Calculated properties

* orthorhombic ZrTiTaGe2 in Cmmm: WC average DOS within approximately ±0.4 eV of the Fermi level 0.526 states/eV per atom